Simulation summary

Within HSE06, SrTi(AsO4)2 (C2/m, no. 12) is found to have a calculated band gap of 4.23 eV.